Computed values

We ran LDA on Hf2ZrSi2Se [Pmmn] and found that its formation energy is -1.06 eV per atom.